Simulation summary

r²SCAN predicts that an O atom (bonded to 2 In and 1 Ga; 1.74 Å from the defect) at interstitial H (charge +1; as a hydroxyl; nearest metals In at 2.5 Å, Ga at 2.6 Å, Ga at 2.7 Å, Zn at 2.7 Å and In at 3.0 Å) in InGaZnO₄ with an amorphous structure (remark: not checked against measurements; a learned potential made the glass; without the cell's charged background, about 0.2 eV higher per unit of positive charge; with the core hole its sign may differ) has an initial-state O 1s binding-energy shift (relative to its element's mean in the defect-free film) of 0.45 eV and an initial-state O 1s binding-energy shift (relative to the same atom without the defect) of 0.37 eV.

r²SCAN predicts that an O atom (bonded to 2 Ga and 1 Zn; to 3 Ga and 1 Zn without the defect; 3.50 Å from the defect) at interstitial H (charge -1; as a hydroxyl; nearest metals Ga at 2.4 Å, Zn at 2.7 Å, Ga at 2.9 Å, In at 3.1 Å and In at 3.2 Å) in amorphous In-Ga-Zn oxide (In:Ga:Zn = 1:3:2) (remark: not checked against measurements; a learned potential made the glass; metals trap two of the electrons, and in HSE06 such forms are almost never as stable as charge +1; includes a lasting rearrangement of the glass; without the cell's charged background, about 0.2 eV higher per unit of positive charge; with the core hole its sign may differ) has an initial-state O 1s binding-energy shift (relative to its element's mean in the defect-free film) of -0.24 eV and an initial-state O 1s binding-energy shift (relative to the same atom without the defect) of -0.97 eV.

r²SCAN gives an O atom (bonded to 4 In; 3.21 Å from the defect) at interstitial H (charge +1; as a hydroxyl; nearest metals Ga at 2.4 Å, In at 2.6 Å, In at 2.6 Å, Zn at 2.7 Å and In at 2.8 Å) in amorphous In-Ga-Zn oxide (In:Ga:Zn = 3:1:2) (remark: not checked against measurements; a learned potential made the glass; without the cell's charged background, about 0.2 eV higher per unit of positive charge; with the core hole its sign may differ) an initial-state O 1s binding-energy shift (relative to its element's mean in the defect-free film) of 0.13 eV and an initial-state O 1s binding-energy shift (relative to the same atom without the defect) of 0.01 eV.

r²SCAN predicts that an O atom (bonded to 2 In and 1 Ga; 2.72 Å from the defect) at an O vacancy holding one H (charge -1; as H on metal; the missing O was bonded to 2 Ga and 1 Zn; nearest metals Ga at 1.7 Å, Ga at 1.9 Å, Zn at 2.4 Å, Ga at 2.6 Å and Ga at 3.7 Å) in a-In–Ga–Zn–O with cation ratio In:Ga:Zn = 2:1:1 (remark: not checked against measurements; a learned potential made the glass; the structure isn't a minimum in HSE06; metals trap two of the electrons, and in HSE06 such forms are almost never as stable as charge +1; without the cell's charged background, about 0.2 eV higher per unit of positive charge; with the core hole its sign may differ) has an initial-state O 1s binding-energy shift (relative to its element's mean in the defect-free film) of -0.15 eV and an initial-state O 1s binding-energy shift (relative to the same atom without the defect) of 0.05 eV.

r²SCAN predicts that an O atom (bonded to 2 Ga and 1 Zn; 3.30 Å from the defect) at interstitial H (charge +1; as a hydroxyl; nearest metals Ga at 2.3 Å, Zn at 2.4 Å, Ga at 2.5 Å, Zn at 2.7 Å and Ga at 2.9 Å) in a-In–Ga–Zn–O with cation ratio In:Ga:Zn = 1:2:1 (remark: not checked against measurements; a learned potential made the glass; without the cell's charged background, about 0.2 eV higher per unit of positive charge; with the core hole its sign may differ) has an initial-state O 1s binding-energy shift (relative to its element's mean in the defect-free film) of 0.08 eV and an initial-state O 1s binding-energy shift (relative to the same atom without the defect) of 0.23 eV.

r²SCAN predicts that an O atom (bonded to 3 Ga; 2.66 Å from the defect) at an O vacancy holding one H (charge +1; as H on metal; the missing O was bonded to 3 Ga; nearest metals Ga at 1.8 Å, Ga at 2.0 Å, Ga at 2.9 Å, Ga at 3.0 Å and Ga at 3.4 Å) in Ga₂O₃ with an amorphous structure (remark: not checked against measurements; a learned potential made the glass; without the cell's charged background, about 0.2 eV higher per unit of positive charge; with the core hole its sign may differ) has an initial-state O 1s binding-energy shift (relative to its element's mean in the defect-free film) of 0.20 eV and an initial-state O 1s binding-energy shift (relative to the same atom without the defect) of 0.31 eV.

r²SCAN gives an O atom (bonded to 3 In and 1 Zn; to 2 In and 1 Zn without the defect; 2.99 Å from the defect) at an O vacancy (charge +2; the missing O was bonded to 1 In, 1 Ga and 2 Zn; nearest metals Zn at 2.1 Å, In at 2.5 Å, Ga at 2.6 Å, Zn at 2.7 Å and Zn at 3.5 Å) in a-In–Ga–Zn–O with cation ratio In:Ga:Zn = 4:2:3 (remark: not checked against measurements; a learned potential made the glass; includes a lasting rearrangement of the glass; without the cell's charged background, about 0.2 eV higher per unit of positive charge; with the core hole its sign may differ) an initial-state O 1s binding-energy shift (relative to its element's mean in the defect-free film) of 0.31 eV and an initial-state O 1s binding-energy shift (relative to the same atom without the defect) of 0.66 eV.

r²SCAN predicts that an O atom (bonded to 1 In and 3 Zn; to 1 In and 2 Zn without the defect; 3.61 Å from the defect) at an O vacancy holding two H (charge 0; as two H on metals; the missing O was bonded to 4 In; nearest metals In at 2.3 Å, In at 2.6 Å, In at 2.6 Å, In at 2.8 Å and Zn at 3.0 Å) in amorphous oxide of In and Zn in the atomic ratio 1:2 (remark: not checked against measurements; a learned potential made the glass; with the core hole its sign may differ) has an initial-state O 1s binding-energy shift (relative to its element's mean in the defect-free film) of 0.50 eV and an initial-state O 1s binding-energy shift (relative to the same atom without the defect) of 0.44 eV.